DFT results

Cs3BiTe3 (space group R3m) was studied in HSE06 hybrid DFT, where its mean electron effective mass equals 0.48 electron masses. RbSrSb (space group P4/nmm) was studied in DFT-LDA, where its mean electron effective mass equals 0.20 electron masses. Within optB88-vdW, orthorhombic bismuth metasilicate (space group Cmc2_1) (remark: doubtful) is found to have a mean electron effective mass of 0.47 electron masses. ScSeCl (space group Pmmn) was studied in HSE06+D3, where its mean electron effective mass equals 2.22 electron masses. A sheet of NaTaOCl4 (space group C2/m) (2 ML) was studied in HSE06+D3 (remark: doubtful: the cells may differ in a second way, such as a distortion that only some of them made, so their differences needn't come from the stated change), where its mean electron effective mass equals 0.88 electron masses. BeHg2PbS4 (space group P-42m) was studied in r2SCAN meta-GGA, where its mean electron effective mass equals 0.27 electron masses. Pb5SSe3Te (space group I4mm) was studied in r2SCAN meta-GGA, where its mean electron effective mass equals 0.44 electron masses. Within DFT-LDA, Bi2ScAlO6 (space group R3) is found to have a mean electron effective mass of 0.56 electron masses. When TiO2 (anatase, I41/amd) is measured, the electron mass is 1 m_e (smallest effective mass, slightly oxygen-deficient). titania (space group P6_222) was studied in revTPSS, where its mean electron effective mass equals 1.17 electron masses. Hg4SeS3 (space group Pm) was studied in HSE06+D3(BJ), where its mean electron effective mass equals 0.49 electron masses. Na4Ag2SbBi (space group Amm2) was studied in DFT (PBEsol) (remark: doubtful), where its mean electron effective mass equals 0.22 electron masses. Within rVV10, a sheet of CdPSe2S (space group C2/m) (1 layer) is found to have a mean electron effective mass of 0.20 electron masses. Within TM, Os4Si3Ge (space group R3) is found to have a mean electron effective mass of 1.45 electron masses. Within DFT (PBEsol), Y2TaNbO8 (space group C2) is found to have a mean electron effective mass of 2.39 electron masses. Within HSE06 hybrid DFT, caesium bifluoride (space group C2/m) is found to have a mean electron effective mass of 0.57 electron masses. Within r2SCAN+SOC, Cu2InAlTe4 (space group I-42m) (remark: doubtful) is found to have a mean electron effective mass of 0.09 electron masses. CsNa2TaS4 (space group I-42m) was studied in DFT (PBEsol), where its mean electron effective mass equals 1.02 electron masses. A sheet of PdTeO3 (space group P2_1/m) (2 ML) was studied in rVV10, where its mean electron effective mass equals 1.39 electron masses. Within MS1, Rb2ZrBrCl5 (space group I4mm) (remark: doubtful) is found to have a mean electron effective mass of 2.30 electron masses. Within DFT (PBEsol), Cu3AgNb4O12 (space group P1) is found to have a mean electron effective mass of 1.04 electron masses. Within rVV10, a sheet of AsSe2 (space group C2/m) (3 ML) is found to have a mean electron effective mass of 0.20 electron masses. Within OFR2, CsRbOsO4 (space group I-4) is found to have a mean electron effective mass of 3.21 electron masses. CdZn2HgSe3Te (space group Cm) was studied in HSE06 hybrid DFT, where its mean electron effective mass equals 0.09 electron masses. Within SCAN, La2YLuO6 (space group R3) is found to have a mean electron effective mass of 0.58 electron masses.